Simulation summary

With B3LYP-D4/C-PCM with 12 explicit outer waters, we obtain for aqueous [Ta(H3SiO4)(OH)4(H2O)] (octahedral, singlet, ligand bound by 1 O, protonated at O ×3; ligand, in any protonation state: silicate) an avg. d(Ta–O_ligand) of 1.951 angstrom, a ⟨r(Ta–OOH)⟩ of 1.965 angstrom, a ⟨r(Ta–OH2)⟩ of 2.294 angstrom, a count of donated hydrogen bonds to outer-sphere water of 8 and a number of hydrogen bonds donated to the solute by outer-shell water molecules of 6.